Computed values

Ag3PS4 (space group Pmn21), (100)-oriented surface, thickness t = 15.1 Å
functional: PBEsol
surface energy: 0.31 J/m²

ordered Si0.375Ge0.625 (space group P-43m), Bi-on-Ge substitution (next to 4 Ge), substituted fraction x = 1/20
functional: PBE
lattice constant a: 5.703 Å
mean distance from the doped site to its 4 nearest neighbours: 2.732 Å
change in volume per atom: 2.951 %

ordered Ba2RuTa0.5Nb0.5O6 (space group I4/mmm)
functional: PBEsol
volume: 13.1 Å³ per atom

HfP (space group Fm-3m), (001)-oriented surface, thickness t = 10.5 Å
functional: PBE
calculated band gap: 0.00 eV